Computed values

Within RPBE ΔSCF on r²SCAN+rVV10 geometries, a surface Ta atom (bonded to 10 Ta, and to Si of the adsorbate; level with the adsorbate-free surface's top heavy atom) beside the adsorbed product of the step SiHMe3 → SiMe3* + H* on adsorbate-free Ta (110) facet (areal coverage of 0.81 per square nanometer) (remark: its lab check passed, but had no case like this; the product may have lower forms) is found to have a Ta 4f7/2 BE (vs. EF, one-point calibration to experiment) of 21.88 eV and a Ta 4f7/2 CLS relative to the substrate component of 0.32 eV.

A surface Ta atom (bonded to 5 N, and to O of the adsorbate; 0.4 Å below the adsorbate-free surface's top heavy atom; one of 2 alike) beside intact adsorbed O3 on clean cubic TaN(100) in a distorted geometry (areal coverage of 0.65 per square nanometer) was studied in r²SCAN ΔSCF on r²SCAN+rVV10 geometries (remark: its lab check passed, but had no case like this; the thin slab distorts; the surface is metastable, as it has a lower form; the slab is probably too thin, so it may be 0.4 eV off; its calibration, in a metal, may not carry over; at best metastable, as a reacted form is lower), where its Ta 4f7/2 BE (vs. EF, one-point calibration to experiment) equals 24.00 eV.

Within r²SCAN ΔSCF on r²SCAN+rVV10 geometries, a surface Ta atom (bonded to 5 O, and to O of the adsorbate; 1.9 Å below the adsorbate-free surface's top heavy atom) beside intact adsorbed EtOH on amorphous Ta2O5 with 4.7 OH groups/nm² (areal coverage of 0.79 per square nanometer) (remark: its lab check passed, but had no case like this; one small patch, and a learned potential made the glass; the surface is metastable, as it has a lower form; its calibration, in a metal, may not carry over; less sure for a transition metal in a compound) is found to have an EB(Ta 4f7/2) (adsorbate-free surface E_vac = 0, calibrated to one experimental line) of 31.44 eV.

A Ta atom (bonded to 5 N) of intact adsorbed Ta(NMe2)5 on surface-fluorinated (-111)-oriented monoclinic HfO2 (fluorine areal density 18.3 nm⁻²) (areal coverage of 0.76 per square nanometer) was studied in HSE06 ΔSCF on r²SCAN+rVV10 geometries (remark: its lab check passed, but had no case like this; the surface is metastable, as it has a lower form; its calibration, in a metal, may not carry over; a bond of the surface opens; less sure for a transition metal in a compound), where its EB(Ta 4f7/2) (adsorbate-free surface E_vac = 0, calibrated to one experimental line) equals 32.90 eV.